{"formula": "FeTa2Ga2", "sg": "P4/mbm", "xc": "MS-PBEl", "average volume per atom [Å^3/atom]": 15}
{"formula": "CeCu3B", "sg": "Pm-3m", "case": "on the lattice of CeRh3B", "xc": "DFT (LDA)", "remark": "doubtful", "net magnetization [μ_B/atom]": 0.2}